Calculated properties

Cs2AgYF6 [P4/mmm], P4/mmm ordered phase, 67% dissimilar pairs; hybrid DFT (HSE06) (remark: doubtful: it includes the strain energy of another functional's geometry); energy relative to the Fm-3m order 35.71 meV/atom
Sr2ZrTiO6 [P4/mmm], P4/mmm ordered phase, 33% dissimilar pairs; WC (remark: doubtful: it includes the strain energy of another functional's geometry); energy relative to the Fm-3m order 19.89 meV/atom